Simulation summary

[PET-OMat-S (machine-learned potential)] As2In3N in P3m1: lowest q = 0 optical phonon frequency ν_opt (minus sign if imaginary) = 27.14 cm⁻¹
[HSE06 hybrid DFT] Co4PtNi intermetallic in P6/mmm (remark: doubtful: the run may have ended in a false, metastable or unconverged electronic or spin state): lowest q = 0 optical phonon frequency ν_opt (minus sign if imaginary) = -471.0 cm⁻¹
[HSE06 hybrid DFT] barium manganese gallium germanide (BaMnGa2Ge) in P4/mmm, ε_biax = -1.2% in the (100) plane: lowest q = 0 optical phonon frequency ν_opt (minus sign if imaginary) = 108.3 cm⁻¹
[PET-OMAD-S (machine-learned potential)] NbCu2Al3 intermetallic in P4/mmm: lowest q = 0 optical phonon frequency ν_opt (minus sign if imaginary) = 100.1 cm⁻¹
[DFT (PBEsol)] Ba2LaTaO6 in R-3, -1.2% biaxial strain in the (10-10) plane: lowest q = 0 optical phonon frequency ν_opt (minus sign if imaginary) = 59.91 cm⁻¹
[SevenNet-l3i5 (machine-learned potential)] BGa2InN4 in R3m: lowest q = 0 optical phonon frequency ν_opt (minus sign if imaginary) = -229.6 cm⁻¹
[SevenNet-l3i5 (machine-learned potential)] Ca2La4Sn2CN in I4/mmm: lowest q = 0 optical phonon frequency ν_opt (minus sign if imaginary) = -41.59 cm⁻¹
[DFT (PBEsol)] Zr5Zn intermetallic in P-62m: lowest q = 0 optical phonon frequency ν_opt (minus sign if imaginary) = 66.95 cm⁻¹
[r2SCAN meta-GGA] ilmenite-type MgO3Ti, -3.6% uniaxial deformation along [1-100], cell otherwise fixed: lowest q = 0 optical phonon frequency ν_opt (minus sign if imaginary) = 233.7 cm⁻¹, average ε∞ = 4.378, orientationally averaged refractive index in the long-wavelength limit = 2.092; vs measured: unstrained MgO3Ti (geikielite (hexagonal), R-3): refractive index 2.19 (mean index)
[DFT (PBEsol)] ClGeSr in R-3m: lowest q = 0 optical phonon frequency ν_opt (minus sign if imaginary) = 57.16 cm⁻¹
[DFT-LDA] 1T-HfSe2, sheared by +4.5% between the [1-100] and [0001] axes: lowest q = 0 optical phonon frequency ν_opt (minus sign if imaginary) = 97.51 cm⁻¹
[MEAM (force field)] MoPt4 in I4/m, +1% biaxial strain in the (001) plane, other dimensions held: lowest q = 0 optical phonon frequency ν_opt (minus sign if imaginary) = 97.03 cm⁻¹
[PET-OMAD-S (machine-learned potential)] AlAs3Ga3P in R3m, ε_biax = +2.4% in the (11-20) plane, all other strains zero: lowest q = 0 optical phonon frequency ν_opt (minus sign if imaginary) = 48.98 cm⁻¹
[rVV10] aluminum bromide (AlBr2) in C2/m, lattice fixed to that of GaBr2 (remark: doubtful: it relaxed to a cell whose proportions differ from the given one's by over 8%): lowest q = 0 optical phonon frequency ν_opt (minus sign if imaginary) = 34.51 cm⁻¹
[SevenNet-0 (machine-learned potential)] TiGa2Al3 intermetallic in P-4m2: lowest q = 0 optical phonon frequency ν_opt (minus sign if imaginary) = 62.65 cm⁻¹
[HSE06+D3(BJ)] RuNO2F6 in Cmmm: lowest q = 0 optical phonon frequency ν_opt (minus sign if imaginary) = 19.21 cm⁻¹
[DFT (PBEsol)] LiBa2SbO in P4/mmm: lowest q = 0 optical phonon frequency ν_opt (minus sign if imaginary) = -220.4 cm⁻¹
[r2SCAN meta-GGA] CdCu2S2SiTe2 in C2, -2% strain applied along the [001] axis: lowest q = 0 optical phonon frequency ν_opt (minus sign if imaginary) = 52.56 cm⁻¹
[vdW-DF2] PdCuSc2 intermetallic in Fm-3m, lattice fixed to that of PdCuAl2: lowest q = 0 optical phonon frequency ν_opt (minus sign if imaginary) = 146.3 cm⁻¹
[PET-OMat-S (machine-learned potential)] cobalt germanide (CoGe2) in Cmce, ε_biax = +1.5% in the (001) plane, all other strains zero: lowest q = 0 optical phonon frequency ν_opt (minus sign if imaginary) = 99.59 cm⁻¹
[HSE06 hybrid DFT] In2ZrTi in P4mm: lowest q = 0 optical phonon frequency ν_opt (minus sign if imaginary) = 35.88 cm⁻¹
[DFT-LDA] NbIrZn intermetallic in P-6m2: lowest q = 0 optical phonon frequency ν_opt (minus sign if imaginary) = 36.77 cm⁻¹
[DFT (PBEsol)] scandium lutetium oxide (ScLuO3) in P-6m2: lowest q = 0 optical phonon frequency ν_opt (minus sign if imaginary) = 143.5 cm⁻¹, average ε∞ = 3.898, orientationally averaged refractive index in the long-wavelength limit = 1.974, linear birefringence (e-ray index minus o-ray index) = 0.327
[HSE06 hybrid DFT] calcium lead tungsten oxide (CaPb2WO6) in C2/m: lowest q = 0 optical phonon frequency ν_opt (minus sign if imaginary) = -40.08 cm⁻¹